Formula, Case, Functional, Remark, Result
cyclo[CCCHCHCH] adsorbed on Al-terminated γ-TiAl(110), -, rev-vdW-DF2, -, minimum bond length from adsorbed-species carbon to surface titanium 2.14 angstrom; minimum bond length from adsorbed-species carbon to surface aluminum 2.28 angstrom; longest C–C bond in the adsorbed species 1.59 angstrom; r(C–H) within the adsorbate 1.09 angstrom
CH3 adsorbed on the clean TiN(100) surface, "coverage 0.86 × 10¹⁴ cm⁻², molecular state", RPBE, -, "min. d(C–Ti), adsorbate C to surface Ti 2.21 angstrom"
cyclo[CH2CH2CH2CHCH] adsorbed on Si/Ti-terminated Ti5Si3(0001), -, rev-vdW-DF2, the program warned about an electronic state, minimum bond length from adsorbed-species carbon to surface titanium 2.11 angstrom; minimum bond length from adsorbed-species hydrogen to surface titanium 2.01 angstrom; r(C–H) within the adsorbate 1.14 angstrom; longest C–C bond in the adsorbed species 1.56 angstrom
SiMe4 adsorbed on bare Ti(0001), "coverage 0.84 × 10¹⁴ cm⁻², molecular state", r2SCAN+rVV10, the slab's magnetism is unchecked; the slab's magnetism is probably much exaggerated, "min. d(C–Ti), adsorbate C to surface Ti 2.85 angstrom; largest Δr(C–H) upon adsorption 0.015 angstrom; largest Δr(Si–C) upon adsorption 0.012 angstrom"
CH2N on a C54 TiSi2(131) surface terminated by both Si and Ti atoms (indexed with a < b < c), -, rev-vdW-DF2, -, minimum bond length from adsorbed-species carbon to surface titanium 2.19 angstrom; minimum bond length from adsorbed-species nitrogen to surface silicon 1.76 angstrom; minimum bond length from adsorbed-species nitrogen to surface titanium 2.02 angstrom; r(C–H) within the adsorbate 1.10 angstrom; r(C–N) within the adsorbate 1.40 angstrom
atomic C adsorbed on Al-terminated Al3Ti(110), -, rev-vdW-DF2, -, minimum bond length from adsorbed-species carbon to surface titanium 1.96 angstrom; minimum bond length from adsorbed-species carbon to surface aluminum 2.02 angstrom
"CCHCHCHCC/TiSi(210) (Si termination, lattice parameters b < c < a)", -, rev-vdW-DF2, -, minimum bond length from adsorbed-species carbon to surface titanium 1.98 angstrom; minimum bond length from adsorbed-species carbon to surface silicon 1.82 angstrom; longest C–C bond in the adsorbed species 1.42 angstrom; max. C-H bond length (adsorbate) 1.10 angstrom
AlMe3 adsorbed on bare rutile TiO2(110), "coverage 0.87 × 10¹⁴ cm⁻², molecular state", r2SCAN+rVV10, "partly dissociated, with a bond stretched by over 18%; at best metastable, as a reacted form is lower in r2SCAN+rVV10", "min. d(C–Ti), adsorbate C to surface Ti 2.17 angstrom; min. d(Al–O), adsorbate Al to surface O 1.81 angstrom; largest Δr(Al–C) upon adsorption 0.400 angstrom"